DFT results

(101) surface of α-cristobalite SiO₂ with a single-silanol density of 4.9 nm⁻², etch step (*NH)SiF2(CH3) + HF(g) → *NH2 + SiF3(CH3)(g) (HF breaking the last Si-N back bond), 1.63 nm² cell / transition-state theory on RPBE//r2SCAN+rVV10 (remark: r2SCAN+rVV10 missed its lab check on barriers) / log10 of the rate of crossing the barrier in s⁻¹ (from the gas at 1 Torr, per free site, 25 °C): -6.3 / log10 of the rate of crossing the barrier in s⁻¹ (from the gas at 1 Torr, per free site, 250 °C): -2.8 / log10 of the rate of crossing the barrier in s⁻¹ (from the gas at 1 Torr, per free site, 600 °C): -0.9 / log10 of the rate constant of crossing the barrier in s⁻¹ (from the adsorbed state, 25 °C): 0.9 / log10 of the rate constant of crossing the barrier in s⁻¹ (from the adsorbed state, 250 °C): 5.7
Ge(110) surface with all other surface sites capped by H, reaction Si2Cl6(g) → Si2Cl5* + Cl* (dissociative adsorption) at two bonded surface atoms (bare Ge and bare Ge), 1.36 nm² cell / transition-state theory on HSE06-D3(BJ)//r2SCAN+rVV10 (remark: r2SCAN+rVV10 missed its lab check on barriers) / log10 of the rate of crossing the barrier in s⁻¹ (from the gas at 1 Torr, per free site, 300 °C): 0.4 / log10 of the rate of crossing the barrier in s⁻¹ (from the gas at 1 Torr, per free site, 400 °C): 0.4 / log10 of the rate of crossing the barrier in s⁻¹ (from the gas at 1 Torr, per free site, 500 °C): 0.4 / log10 of the rate constant of crossing the barrier in s⁻¹ (from the adsorbed state, 300 °C): 7.3 / log10 of the rate constant of crossing the barrier in s⁻¹ (from the adsorbed state, 400 °C): 8.0 / log10 of the rate constant of crossing the barrier in s⁻¹ (from the adsorbed state, 500 °C): 8.5
H-Si(111) surface with each top Si atom singly terminated, etch step (*Si)3Si(OCH3) + HF(g) → (*Si)2SiF(OCH3) + *SiH (HF breaking the Si-Si back bond), 1.15 nm² cell / transition-state theory on rev-vdW-DF2//r2SCAN+rVV10 (remark: r2SCAN+rVV10 missed its lab check on barriers) / log10 of the rate of crossing the barrier in s⁻¹ (from the gas at 1 Torr, per free site, 25 °C): -19.4 / log10 of the rate of crossing the barrier in s⁻¹ (from the gas at 1 Torr, per free site, 250 °C): -9.9 / log10 of the rate of crossing the barrier in s⁻¹ (from the gas at 1 Torr, per free site, 600 °C): -4.6 / log10 of the rate constant of crossing the barrier in s⁻¹ (from the adsorbed state, 25 °C): -16.4 / log10 of the rate constant of crossing the barrier in s⁻¹ (from the adsorbed state, 250 °C): -4.0 / log10 of the rate constant of crossing the barrier in s⁻¹ (from the adsorbed state, 600 °C): 2.6